When an H atom (of a hydroxyl; nearest O at 0.993 and 1.71 Å; its O has Ga at 1.97 Å (which has 4 O), In at 2.23 Å (5 O), In at 2.58 Å (6 O)) at interstitial H (charge -1; as a hydroxyl; nearest metals Ga at 2.3 Å, Ga at 2.5 Å, In at 2.7 Å, In at 2.9 Å and Ga at 2.9 Å) in amorphous phase of InGaZnO4 (3 K/ps quench) is calculated with HSE06 on r2SCAN geometries (remark: such values missed their lab check, which had only other elements; a learned potential made the glass; it may ionize in a larger cell; metals trap two of the electrons, and in HSE06 such forms are almost never as stable as charge +1; includes a lasting rearrangement of the glass), the C_Q (e²qQ/h) of ²H is 0.216 MHz and the quadrupolar asymmetry parameter η_Q is 0.08.